| Crystal | Space group | Theory | Result |
|---|---|---|---|
| Cs4Tl2Ti2O7 | P21/c | HSE06 hybrid DFT | calculated direct gap E$_{g}$^dir 3.65 eV; calculated band gap in the presence of spin-orbit coupling 3.54 eV |
| Ru$_{2}$ZrGe | Fm$\bar{3}$m | HSE06 hybrid DFT | calculated direct gap E$_{g}$^dir 0.70 eV |